1. clean iridium (111) surface, reaction SiMe3(NMe2) → SiMe3* + NMe2* (SiMe3(NMe2) = (dimethylamino)trimethylsilane), slab cell with a surface area of 1.02 nm²: r²SCAN+rVV10 (remark: not checked against measurements; a structure isn't fully relaxed) annealed-surface reaction energy, separated reactants to adsorbed products -1.80 eV
2. surface reaction RuO(OH)(ads) + H(ads) → RuO(ads) + H2O(ads) on Ru(10-15): r²SCAN+rVV10//rev-vdW-DF2 (remark: the same calculation in rev-vdW-DF2 missed its lab check) Ea relative to separately adsorbed reactants 1.66 eV
3. the gas-phase dissociation Ru(C4H6)(CO)2⁻ → Ru(C4H6)(CO)⁻ + CO, ligand: butadiene: ωB97M-V//ωB97X-D3(BJ) (remark: not checked against measurements) dissociation energy at 0 K 2.10 eV
4. clean molybdenum (110) surface, reaction [O]* + Mo(CO)6 → [O]Mo(CO)5* + CO at a full inhibitor layer of pivalic acid (bound by tBuCOOH → C5H9O* + O* + ½ H2; 2.6 per nm²), surface cell area 1.54 nm², p = 10 Pa: transition-state theory on rev-vdW-DF2//r²SCAN+rVV10 (remark: not checked against measurements; no saddle was found; the product can fall back, so it assumes a further step that takes 1 s; the products lie above the transition state; with estimated vibrations) lg(r_net / s⁻¹) per site, competing pathways excluded, T = 150 °C -25.4, lg(r_net / s⁻¹) per site, competing pathways excluded, T = 250 °C -20.1, lg(r_net / s⁻¹) per site, competing pathways excluded, T = 350 °C -16.5
5. the gas-phase ligand exchange SiF4 + Al(CH3)3 → SiF3CH3 + Al(CH3)2F: ωB97M-V//ωB97X-D3(BJ) Eckart tunneling coefficient of the highest-lying transition state at 100 °C 1, Eckart tunneling coefficient of the highest-lying transition state at 200 °C 1, Eckart tunneling coefficient of the highest-lying transition state at 300 °C 1, Eckart tunneling coefficient of the highest-lying transition state at 400 °C 1
6. K single atom on suspended monolayer h-BN with a single V_N defect: HSE06+rVV10 on r²SCAN+rVV10 geometries (remark: not checked against measurements) top-to-bottom penetration barrier (Eb) from the as-landed adsorbed state 7.72 eV, Ea for penetration of the sheet from below, from the landing site 7.72 eV
7. Ni at the Σ9 (114)[1-10] symmetric tilt grain boundary in bcc W, one solute atom per 0.85 nm²: r2SCAN (remark: only its sign was checked against measurements) Rice-Wang embrittlement energy per solute atom, signed negative for embrittlers and positive for cohesion enhancers, solute at its lowest-energy site on either fracture surface -0.48 eV, change in work of separation per unit area (solute at its most stable site on either fracture surface) -0.09 J/m2
8. Cl on the Si site at the (114)[1-10] symmetric tilt grain boundary in C11b WSi2, solute replacing Si at 1.7 Å from the GB plane, coverage of 1 atom per 0.82 nm²: r2SCAN (remark: not checked against measurements) E_seg vs. substitutional solute in bulk WSi2 (E_seg < 0: segregation favored) -1.80 eV
9. low-density amorphous InGaZnO4 (4.75 g/cm³), O atom (bonded to 1 In and 2 Ga; 3.26 Å from the defect) at interstitial H (charge +1; as a hydroxyl; nearest metals Ga at 2.6 Å, In at 2.8 Å, Ga at 2.9 Å, Zn at 3.0 Å and Zn at 3.4 Å): LAK on r²SCAN geometries (remark: such values missed their lab check; a learned potential made the glass) ¹⁷O QCC (C_Q) -5.06 MHz
10. HfO2:Zr (50 cat%) in the monoclinic P21/c phase, fully relaxed, single Hf16Zr16O64 SQS: HSE06 pseudocubic lattice parameter, shortest axis 5.138 Å, intermediate pseudocubic lattice parameter 5.186 Å, length of the longest pseudocubic cell edge 5.313 Å
11. CaSi2 (I41/amd), r²SCAN geometry: LAK + Boltzmann transport with a constant mean free path (remark: the same calculation in r2SCAN missed its lab check) weak-field ordinary Hall coefficient at 295 K with the magnetic field along the a axis 1.83 ×10⁻¹⁰ m³/C, RH (ordinary, B → 0, B ∥ c, T = 295 K, negative if electron-like) 0.771 ×10⁻¹⁰ m³/C, orientationally averaged weak-field ordinary Hall coefficient at 295 K 1.48 ×10⁻¹⁰ m³/C
12. Zr4Al3 (P6/mmm), interstitial Cl: RPBE (remark: not checked against measurements; a host atom left its site as it relaxed) relative formation energy of Cl (most stable site = 0) under extreme Zr-rich conditions, at which a native defect forms at no energy cost 1.56 eV, relative formation energy of Cl (most stable site = 0) under extreme Al-rich conditions, at which a native defect forms at no energy cost 1.12 eV, defect formation energy relative to the lowest-energy Cl site, with chemical potentials halfway between their extremes 0.76 eV